Formula & Space group & Case & Method & Remark & E$_{surf}$ [J/m2] \\
\hline
MnSbS$_{2}$Cl(010) surface & Pnma & 5.7 Å film & r2SCAN & not the ground state & 0.60 \\
HfTiS$_{4}$(100) surface & P2$_{1}$ & 11.6 Å film & SevenNet-l3i5 (machine-learned potential) & - & 0.38 \\
HfZr$_{2}$Ga$_{2}$(100) surface & P4/mbm & 10.8 Å film & MS-PBEl & doubtful: it includes the strain energy of another functional's geometry & 2.14 \\
UWC2 & Pnma & (010) surface, 8.0 Å film & PBEsol & - & 3.35 \\
Ta$_{5}$W$_{4}$Cu(110) surface & P4/mmm & 9.1 Å film & r2SCAN & - & 2.90 \\
TaNbCo(110) surface & Fmmm & 8.5 Å film & HSE06 & doubtful: it includes the strain energy of another functional's geometry & 2.93 \\
Ag$_{4}$CuIn(010) surface & Amm2 & 7.4 Å film & r2SCAN & - & 0.88 \\
Mg$_{4}$ScSe$_{5}$(110) surface & I4/mmm & 10.8 Å film & SOGGA & doubtful: it includes the strain energy of another functional's geometry & 0.48 \\
TiRh$_{2}$(010) surface & Cmmm & 11.8 Å film & PBEsol & - & 2.68 \\
CaZn$_{3}$Ge$_{2}$(100) surface & C2/m & 7.2 Å film & r²SCAN+rVV10 & - & 0.98 \\
YWN$_{2}$(001) surface & Pnma & 5.2 Å film & MACE-MPA-0 (machine-learned potential) & - & 1.80 \\
Ni3N & P6322 & (11-20) surface, 11.4 Å film & r²SCAN+rVV10 & doubtful: it includes the strain energy of another functional's geometry & 2.36 \\
InGaO$_{2}$(10$\bar{1}$0) surface & R$\bar{3}$m & 4.3 Å film & r2SCAN & - & 1.10 \\
NbPtCu(11$\bar{2}$0) surface & P$\bar{6}$m2 & 4.3 Å film & MACE-MPA-0 (machine-learned potential) & - & 1.69 \\
MnAu3 & P63/mmc & (0001) surface, 7.0 Å film & r2SCAN & not the ground state & 0.93 \\
MgIn$_{2}$Ga(110) surface & I$\bar{4}$m2 & 4.4 Å film & r2SCAN & - & 0.58 \\
IrPt(100) surface & P4/nmm & 9.6 Å film & vdW-DF & doubtful: it includes the strain energy of another functional's geometry & 2.35 \\
TiCu$_{3}$Al$_{2}$(10$\bar{1}$0) surface & P6$_{3}$/mmc & 10.6 Å film & PBEsol & - & 2.03 \\
Ti$_{2}$Ni$_{3}$Cu(11$\bar{2}$0) surface & P$\bar{3}$m1 & 8.3 Å film & HSE06 & doubtful: it includes the strain energy of another functional's geometry & 1.88 \\
Cd$_{2}$ZnSe$_{3}$(010) surface & Imm2 & 6.3 Å film & LDA & doubtful: it includes the strain energy of another functional's geometry & 0.48 \\
AgSn$_{4}$Sb$_{5}$(001) surface & I4/mmm & 15.0 Å film & PBEsol & - & 0.31 \\
Y$_{2}$ScZr$_{3}$N$_{6}$(010) surface & C2/m & 4.9 Å film & LDA & doubtful: it includes the strain energy of another functional's geometry & 2.93 \\
SrZn$_{2}$Sn$_{2}$(010) surface & P2$_{1}$/m & 9.0 Å film & HSE06 & doubtful: it includes the strain energy of another functional's geometry & 0.61 \\
IrPTe & Pmn21 & (010) surface, 14.7 Å film & SOGGA & - & 1.55 \\
Cu3Au-type PtCu$_{3}$(111) surface & - & 8.5 Å film & PBEsol & - & 1.74 \\
La2Rh2Pd & Immm & (100) surface, 9.1 Å film & r2SCAN & - & 1.17 \\
Rb$_{2}$LiCrI$_{6}$(10$\bar{1}$0) surface & P$\bar{3}$m1 & 6.8 Å film & LDA & - & 0.16 \\
BaI$_{4}$(100) surface & P$\bar{1}$ & 17.2 Å film & r2SCAN & - & 0.15 \\
HfZr$_{3}$Au$_{2}$(110) surface & P4mm & 4.6 Å film & SevenNet-l3i5 (machine-learned potential) & - & 1.17 \\
ZrMo2B4 & Immm & (100) surface, 7.8 Å film & mBEEF & doubtful: it includes the strain energy of another functional's geometry & 3.07 \\
Ta$_{2}$Ni$_{2}$GeSi(010) surface & Pmc2$_{1}$ & 7.1 Å film & PBEsol & - & 2.63 \\
KGaPo$_{2}$(101) surface & I4/mcm & 5.5 Å film & HSE06 & - & 0.11 \\